At the RPBE//r2SCAN+rVV10 level, the reaction SiH2Cl2(g) → SiH2Cl* + Cl* (dissociative adsorption) at two top atoms that face each other across a trough (bare Si and bare Si) on Si(110) with H termination away from the reaction site (1.25 nm² surface cell) (remark: r2SCAN+rVV10 missed its lab check on barriers; a lower path may exist) shows an activation barrier (from the adsorbed state) of 0.44 eV, a transition-state energy (relative to the separated reactants) of 0.60 eV, a reverse barrier of 2.13 eV and an overall barrier (largest rise from any state to a later one) of 0.60 eV.
At the HSE06-D3(BJ)//r2SCAN+rVV10 with a CCSD(T) cluster correction level, the etch step (*C)3CH + H2O(g) → (*C)2CH(OH) + *CH (H2O breaking the C-C back bond) on H-covered diamond(111) at 1 monolayer (H : top C = 1:1) (0.88 nm² surface cell) (remark: r2SCAN+rVV10 missed its lab check on barriers) shows an activation barrier (from the adsorbed state) of 6.73 eV, a transition-state energy (relative to the separated reactants) of 6.63 eV, a reverse barrier of 1.17 eV and an overall barrier (largest rise from any state to a later one) of 6.73 eV.